Within PBEsol on HSE06 geometries, Si-site Al complexed with the O interstitial (Al(Si)–Oᵢ) in beta-Si₃N₄ [No. 176] (charge +1, spin 1, about C1 symmetry, nucleus: N with 3 Si at 1.74 to 1.76 Å, 2.8 Å from the atom with the most spin) is found to have an a_iso(¹⁴N) of 2.48 MHz, an axial part b of the ¹⁴N hyperfine interaction (A∥ = a_iso + 2b) of 3.00 MHz, a CQ(¹⁴N) of -1.22 MHz and a Voronoi spin population of the atom of 0.116 electrons.